Simulation summary

C2I3O2Os (Cm) | r2SCAN+D3 | formation energy per atom: -0.49 eV atom⁻¹
Ba2ZrO4 (I4/mmm) | r2SCAN+rVV10 | formation energy per atom: -3.42 eV atom⁻¹
RuSSb (P21/c) | PBE | shear modulus: 88 GPa | Young's modulus (Y): 216 GPa
As2Mn2NiPd (P4/nmm) | r2SCAN | V/N: 15.3 Å^3/atom